First-principles data

[SOGGA] PtPb₂ (Fm3̄m): bulk modulus K = 88 GPa
[DFT (PBEsol)] Co₄Ti₃Fe (Im3̄m): bulk modulus K = 184 GPa
[DFT (PBEsol)] Ge2Sn2TeSSe2 (Cm): bulk modulus K = 28 GPa
[DFT (r2SCAN)] RhAu₃ (Pm3̄m): bulk modulus K = 176 GPa
[DFT (PBEsol)] Hf₅ZrO₆ (P6̄): bulk modulus K = 224 GPa
[DFT (PBEsol)] CuAgIn (Cc): bulk modulus K = 100 GPa
[hybrid DFT (HSE06)] MgTiAuZn (F4̄3m): bulk modulus K = 108 GPa
[HSEsol] VCu₃ (Fm3̄m): bulk modulus K = 180 GPa
[DFT (PBEsol)] ordered Mn₂Ga₀.₅Al₀.₅ (Cmmm): bulk modulus K = 229 GPa
[SevenNet-0 (machine-learned potential)] Mg2Pd3Zn (P4/mmm) (remark: doubtful: it relaxed to a cell whose proportions differ from the given one's by over 8%): bulk modulus K = 110 GPa
[MACE-MPA-0 (machine-learned potential)] AgZnAsO4 (I-4): bulk modulus K = 51 GPa
[DFT (PBEsol)] GaBPSb (I212121): bulk modulus K = 92 GPa